Calculated properties

Fe2PdPtTe8 (C2/m, #12) (+2% isotropic strain within the (001) plane) was studied in DFT-LDA, where its total magnetic moment per atom equals 0.1 Bohr magnetons per atom.